Simulation summary

| Crystal | System | Method | ²⁵Mg nuclear quadrupole coupling constant [MHz] | Integrated spin magnetization in the atom's Voronoi volume [electrons] |
|---|---|---|---|---|
| periclase (magnesium oxide) | F dopant on an O site adjacent to a Ti dopant on a Mg site ($\mathrm{F_{O}}$–$\mathrm{Ti_{Mg}}$), charge 0, spin 3/2, about Cs symmetry, nucleus: Mg with 5 O at 2.03 to 2.13 Å, 2.93 Å from the atom with the most spin, mean of 2 alike | DD-PBE0 on HSE06 geometries | 4.93 | 0.090 |